First-principles data

derived from Berry phases for the Born charges (r2SCAN+U) predicts that Ti8O13 in R-3 has a largest principal value of Z*(Ti) of 6.69 e.
derived from Berry phases for the Born charges (r2SCAN+U) predicts that Ti5O9 in P-1 has a largest principal value of Z*(Ti) of 8.26 e.